Simulation summary

r2SCAN run on MgZnO2 (Pmc21) with 12.5% of the Zn sites occupied by W (2.6×10²¹ cm⁻³), ordered alloy host, neutral dopants in a periodic supercell, lattice fixed at undoped r2SCAN values, Cs site, without spin-orbit coupling (remark: not checked against measurements; the host is distorted throughout the cell; another form is close in energy, and other methods may prefer it; the valence band edge is ill-defined) finished: mean energy of the second-lowest minority-spin W d level in the conduction band relative to the VBM = 7.29 eV, lower band edge of the second-lowest W d minority-spin level in the CB above the VB edge = 6.21 eV, top of the second-lowest minority-channel W d-like state in the conduction band above the VB edge = 8.79 eV, fractional occupancy of the second-lowest W d-derived level in the conduction band, minority spin = 0.0 %, tungsten fraction of the second-lowest minority-spin W d-derived level in the conduction band = 34 %
harmonic transition-state theory on r2SCAN+rVV10//rev-vdW-DF2 run on *Hf(NH)F2 → *HfNF2 + *H on the Hf/N-terminated HfN(100) facet (remark: the same calculation in rev-vdW-DF2 missed its lab check on barriers; the barrier may be too low, as DFT didn't follow the whole path) finished: base-10 logarithm of the forward reaction rate constant in s⁻¹ at 200 °C = 3.4, base-10 logarithm of the forward reaction rate constant in s⁻¹ at 300 °C = 4.9, base-10 logarithm of the forward reaction rate constant in s⁻¹ at 400 °C = 6.0, log10 of the backward rate constant in site⁻¹ s⁻¹ at 300 °C and unit coverages = 4.2
binary-encounter-Bethe (BEB) theory on G0W0 levels//ωB97X-D3(BJ) run on gaseous GaCl2(NHtBu), name: (tert-butylamido)dichlorogallium (remark: this method missed its lab check) finished: peak total electron-impact ionisation cross-section = 23.0 Å²
LAK on r2SCAN geometries run on In2O3 (Ia-3) with B on 6.25% of the In sites (1.9×10²¹ cm⁻³), periodic array of neutral dopants, site beside 6 O, at the undoped r2SCAN lattice, site symmetry 1, no spin-orbit coupling (remark: not checked against measurements; another form is close in energy, and other methods may prefer it) finished: valence band edge shift due to doping (lowest split component) = -0.006 eV, spectral weight of the lowest VBM-derived level = 17 %, doping-induced shift of the second-lowest VBM-derived level = 0.076 eV, SW of the 2nd-lowest VBM sublevel = 37 %, doping-induced shift of the third-lowest level into which the valence band edge splits = 0.337 eV, percentage spectral weight of the third-lowest split VBM level = 8 %